When CCCC(CF)O/θ-CuAl$_2$(001) (Al-terminated) is calculated with r²SCAN+rVV10//rev-vdW-DF2 (remark: the same calculation in rev-vdW-DF2 missed its lab check; the surface itself rearranges), the energy of formation from CH$_4$(g), H$_2$O(g), HF(g) and H$_2$(g) is 9.08 eV.

When Al(Me-amd)I adsorbed on Al/Ir-terminated IrAl(110) (Me-amd: N,N'-dimethylacetamidinate) is calculated with rev-vdW-DF2 (remark: this method missed its lab check; some starts fell apart, so it may be short-lived), the energy of formation from Al(s), CH$_4$(g), NH$_3$(g), HI(g) and H$_2$(g) is -0.23 eV.

When AlH$_3$Cl(ads) on Cu(111) is calculated with rev-vdW-DF2 (remark: this method missed its lab check; some starts fell apart, so it may be short-lived), the formation energy (reference species: Al(s), HCl(g), H$_2$(g)) is -1.93 eV.

We ran rev-vdW-DF2 on Co(CH3CH(CH2)NC(CH3)NCH(CH3)CH3)(iPr-amd) adsorbed on Co(0001) (iPr-amd: N,N'-diisopropylacetamidinate) (remark: this method missed its lab check) and found that its formation energy (reference phases: Co(s), CH$_4$(g), NH$_3$(g), H$_2$(g)) is 12.23 eV.

We ran r²SCAN+rVV10//rev-vdW-DF2 on OH adsorbed on F-precovered Mo(110) with 10.7 F atoms per nm² (1.12 nm² surface supercell) (remark: the same calculation in rev-vdW-DF2 missed its lab check on clean surfaces; the layer has a lower arrangement that the search missed) and found that its formation energy relative to H$_2$O(g) and H$_2$(g) is -1.53 eV and its ΔΔE_ads vs. clean surface (positive = weaker binding) is 0.03 eV.

When hydrogen–vacancy complex (one H in V_O) in amorphous InGaZnO$_4$ quenched at a rate of 3 K ps⁻¹ (site-averaged, E$_F$ at the CBM, relative to ½O$_2$ and ½H$_2$) is calculated with DD-PBE0 (remark: a learned potential made the glass; not checked against measurements), the defect formation energy E^f[X^q] for q = +1 is 3.55 eV.

We ran RPBE//rev-vdW-DF2 on CH$_3$C(CH$_3$)CH$_3$(ads) on Ru(0001) (remark: the same calculation in rev-vdW-DF2 missed its lab check) and found that its formation energy relative to CH$_4$(g) and H$_2$(g) is 3.77 eV.

We ran rev-vdW-DF2 on CH$_3$CNHCH$_2$(ads) on Rh(111) (remark: this method missed its lab check) and found that its E$_{form}$ (ref. CH$_4$(g), NH$_3$(g), H$_2$(g)) is 2.17 eV.

When CHCHCHCHC(CH)O(ads) on Ir(211) is calculated with optB88-vdW//rev-vdW-DF2 (remark: the same calculation in rev-vdW-DF2 missed its lab check), the E$_{form}$ (ref. CH$_4$(g), H$_2$O(g), H$_2$(g)) is 4.82 eV.

When N on O's site in amorphous In-Ga-Zn oxide (In:Ga:Zn = 1:3:2) (at an O site originally bonded to Ga at 1.86 Å, Ga at 1.87 Å, Ga at 2.19 Å, In at 2.30 Å, Fermi level at the conduction band minimum, against ½N2 and ½O2) is calculated with HSE (remark: a learned potential made the glass; not checked against measurements, and a related check on crystals missed; one site in one model; includes a lasting rearrangement of the glass), the defect formation energy E^f[X^q] for q = +1 is 5.62 eV.

When Ni(PF$_3$)$_2$ on the mixed nickel/silicon-terminated NiSi (111) surface is calculated with rev-vdW-DF2 (remark: this method missed its lab check), the formation energy (reference phases: Ni(s), HF(g), PH$_3$(g), H$_2$(g)) is -5.33 eV.

We ran HSE on F_O in amorphous Ga-Zn oxide (Ga:Zn = 1:5) (averaged over 4 sites with the defect anion coordinated by 1 Ga and 2 Zn, E$_F$ at the CBM, referenced to ½F$_2$ and ½O$_2$) (remark: a learned potential made the glass; not checked against measurements) and found that its defect formation energy E^f[X^q] for q = +1 is -0.54 eV.

When SiCH3 adsorbed on the W (110) facet is calculated with RPBE//rev-vdW-DF2 (remark: the same calculation in rev-vdW-DF2 missed its lab check), the E$_{form}$ (ref. CH$_4$(g), SiH$_4$(g), H$_2$(g)) is -1.12 eV.

When atomic P adsorbed on Ru/Si-terminated CsCl-type RuSi(110) is calculated with rev-vdW-DF2 (remark: this method missed its lab check), the formation energy relative to PH$_3$(g) and H$_2$(g) is -0.83 eV.

When V_O near the interface of an amorphous Al$_2$O$_3$ layer on bixbyite In$_2$O$_3$(001) (0.0 Å into the bixbyite In2O3 from interface 1, at a site bonded to 1 Al + 2 In, Fermi level at the VBM of bixbyite In2O3, against O2 molecules) is calculated with HSE (remark: one site in one model; not checked against measurements), the E^f (q = +1) is 2.30 eV.

When an O vacancy near the interface of SiO2 on Si(001) under 1.5% biaxial tension (depth 2.7 Å from interface 1 into amorphous SiO$_2$, site bonded to 2 Si, E$_F$ at VBM(Si), relative to gas-phase O$_2$ molecules) is calculated with r²SCAN (remark: one site in one model; not converged with the cell's size; not checked against measurements), the E^f (q = +2) is 9.26 eV.